{"formula": "non-crystalline InGaZnO4", "case": "O atom (bonded to 2 In and 1 Ga; 2.86 Å from the defect) at an O vacancy holding one H (charge -1; as H on metal; the missing O was bonded to 2 Ga and 1 Zn; nearest metals In at 2.0 Å, In at 2.1 Å, In at 2.4 Å, Ga at 2.8 Å and Ga at 3.5 Å)", "xc": "DFT-r2SCAN", "remark": "such values missed their lab check; a learned potential made the glass; it may ionize in a larger cell; metals trap two of the electrons, and in HSE06 such forms are almost never as stable as charge +1", "¹⁷O quadrupole coupling constant (C_Q) [MHz]": -4.67, "quadrupole asymmetry parameter η": 0.64}
{"formula": "amorphous In-Ga-Zn-O (In:Ga:Zn = 1:2:1)", "case": "O atom (bonded to 1 In and 2 Ga; 3.21 Å from the defect) at interstitial H (charge -1; as a hydroxyl; nearest metals Ga at 2.3 Å, In at 2.4 Å, Ga at 2.6 Å, Zn at 2.6 Å and In at 2.6 Å)", "xc": "DFT-r2SCAN", "remark": "such values missed their lab check; a learned potential made the glass; metals trap two of the electrons, and in HSE06 such forms are almost never as stable as charge +1; includes a lasting rearrangement of the glass", "¹⁷O quadrupole coupling constant (C_Q) [MHz]": 5.69, "quadrupole asymmetry parameter η": 0.18}
{"formula": "non-crystalline Ga-Zn oxide of metal composition Ga:Zn = 1:2", "case": "O atom (bonded to 2 Ga and 1 Zn; 2.88 Å from the defect) at interstitial H (charge -1; as a hydroxyl; nearest metals Zn at 2.4 Å, Ga at 2.5 Å, Zn at 2.5 Å, Zn at 2.5 Å and Ga at 3.0 Å)", "xc": "LAK on r²SCAN geometries", "remark": "such values missed their lab check; a learned potential made the glass; metals trap two of the electrons, and in HSE06 such forms are almost never as stable as charge +1", "¹⁷O quadrupole coupling constant (C_Q) [MHz]": 4.73}
{"formula": "non-crystalline In-Zn oxide of metal composition In:Zn = 1:3", "case": "O atom (bonded to 1 In and 2 Zn; to 1 In and 3 Zn without the defect; 3.29 Å from the defect) at interstitial H (charge -1; as a hydroxyl; nearest metals Zn at 2.3 Å, Zn at 2.3 Å, Zn at 2.4 Å, Zn at 2.5 Å and Zn at 2.7 Å)", "xc": "DFT-r2SCAN", "remark": "such values missed their lab check; a learned potential made the glass; it may ionize in a larger cell; metals trap two of the electrons, and in HSE06 such forms are almost never as stable as charge +1; includes a lasting rearrangement of the glass", "¹⁷O quadrupole coupling constant (C_Q) [MHz]": 4.32, "quadrupole asymmetry parameter η": 0.63}
{"formula": "amorphous In-Ga-Zn oxide (In:Ga:Zn = 4:1:1)", "case": "O atom (bonded to 3 In and 1 Zn; 2.81 Å from the defect) at an O vacancy holding one H (charge -1; as H on metal; the missing O was bonded to 3 In and 1 Zn; nearest metals Zn at 1.6 Å, In at 2.1 Å, In at 2.2 Å, In at 3.6 Å and In at 3.7 Å)", "xc": "DFT-r2SCAN", "remark": "such values missed their lab check; a learned potential made the glass; it may ionize in a larger cell; metals trap two of the electrons, and in HSE06 such forms are almost never as stable as charge +1; includes a lasting rearrangement of the glass", "¹⁷O quadrupole coupling constant (C_Q) [MHz]": 4.44, "quadrupole asymmetry parameter η": 0.19}
{"formula": "amorphous In-Ga-Zn oxide (In:Ga:Zn = 2:2:1)", "case": "O atom (bonded to 3 In and 1 Zn at 1.98 to 2.27 Å), defect-free, quenched sample 5", "xc": "HSE06 on r²SCAN geometries", "remark": "such values missed their lab check; a learned potential made the glass", "¹⁷O quadrupole coupling constant (C_Q) [MHz]": 1.22}